DFT results

LDA gives neutral interstitial Se (Se_i) in trigonal Pt3S2Se3Te (P3m1) (36-atom cell, from the pure elements) (remark: doubtful: it includes the strain energy of another functional's geometry) a formation energy E_f of 0.85 eV.
PBEsol gives InAlGa3P3As2 (Cm) a formation enthalpy of -0.34 eV/atom.
HSE06 gives a neutral missing Se atom (v_Se) (next to 3 In) in a sheet of InSe2 (24-atom cell) a theoretical widest band gap in the vicinity of the Fermi level of 0.344 eV, a theoretical E_LUMO − E_HOMO of 0.323 eV, a total magnetization of the cell of 2 Bohr magnetons and a maximum local spin moment of 0.353 Bohr magnetons.
PBEsol gives rhombohedral CuGa4Ir2Sr (R-3m) a near-Fermi-level density of states (DOS, window half-width ≈ 0.2 eV) of 0.465 states/eV per atom, a Voigt–Reuss–Hill shear modulus of 28.70 GPa, a VRH Young's modulus of 77.84 GPa, an elastic stiffness constant C11 of 194.0 GPa, an elastic stiffness constant C12 of 104.1 GPa and an elastic stiffness constant C13 of 45.72 GPa.